Crystal; Symmetry; Case; Method; Remark; Result
Mg2GeO4; Fd-3m; -; r2SCAN; -; "lattice thermal conductivity along a at 300 K by the Boltzmann equation in r2SCAN 34.30 W/(m K); lattice thermal conductivity along b at 300 K by the Boltzmann equation in r2SCAN 34.30 W/(m K); lattice thermal conductivity along c at 300 K by the Boltzmann equation in r2SCAN 34.30 W/(m K); free path beyond which half of the heat is carried at 300 K by the Boltzmann equation in r2SCAN 116.7 nm; mean lattice thermal conductivity with one isotope of each element at 300 K by the Boltzmann equation in r2SCAN 35.82 W/(m K); share of the heat-carrying phonons' scattering that is by four-phonon collisions at 300 K by the Boltzmann equation in r2SCAN 2.4 %"
Rb3In2Bi3; Cmcm; -; r2SCAN+rVV10; -; "density 6.05 g/cm³; energy above competing phases 14 meV/atom; cohesive energy 2.36 eV/atom; states at Fermi level 0.06 per eV per atom"
CdSbSe2Cl; C2/m; -; G0W0@r2SCAN, with spin-orbit coupling where it matters, averaged at 300 K, over all directions; -; mean hole mass by G0W0 0.852 mₑ
Co3Al2Si; P4/mmm; -; r2SCAN; -; "largest atomic moment 0.69 μB; magnetisation 0.25 T; size of the spin polarisation at Fermi level 62 %; lead of parallel spins over the best other order 13 meV per magnetic atom"
BaB6; Pm-3m; -; r2SCAN+rVV10; -; bulk modulus 152 GPa
NaV2O4; C2/c; -; r2SCAN+U with the gap of HSE06, with independent particles; -; "film's extinction coefficient k at 365 nm 0.06; film's refractive index n at 365 nm 1.90"
HgGeTe; Imm2; -; r2SCAN+rVV10; -; volume 30.5 Å³/atom
Tl3O4; Fd-3m; -; Meep, on r2SCAN; -; "wire-grid extinction ratio at 365 nm 4.8 dB; wire-grid transmittance at 365 nm 77 %"
CuZn2GaTe4; I-42m; -; a photodiode's simulation (drift-diffusion, with HSE06's gap and carriers and r2SCAN's spectrum); for evenly absorbed light, since the calculation absorbs none; "photodiode bandwidth 12.19 GHz; saturation current density 1912.6 A/cm²"
Sc3AgO; P4/mbm; no spin; r2SCAN; -; "density 5.09 g/cm³; cohesive energy 4.99 eV/atom; states at Fermi level 0.658 per eV per atom"
MnP-type MoAs; -; -; anisotropic Eliashberg theory in r2SCAN; -; superconducting temperature by anisotropic Eliashberg theory in r2SCAN, with any correction for spin-orbit coupling 1.5 K
Al2Si2O7; C2/c; -; r2SCAN; -; magnetic moment 0.00 μB/atom